With dielectric-dependent PBE0, we obtain for amorphous Ti0.7Ta0.3O1.56N0.39 on GaN (remark: a learned potential made the glass) a computed Eg of the dielectric of 3.763 eV.
With r2SCAN+rVV10, we obtain for Pm-3m Pd3Sn(111) on Pm-3m ScPt3(111) a work of separation of 3.68 J/m2, a closest atomic contact across the interface of 2.82 Å and a V_CPD of -0.18 eV.
With r2SCAN+rVV10, we obtain for P4/mmm MnAl(001) on Pnma CuSbS2(001) a closest atomic contact across the interface of 2.36 Å.
With r2SCAN+rVV10, we obtain for CdTe(110) on InGaSb₂(112) [zincblende (110)], fit 2 a work of separation of 0.94 J/m2, a minimum atom–atom separation across the interface of 2.70 Å and a dipole-induced energy shift at the interface of 0.06 eV.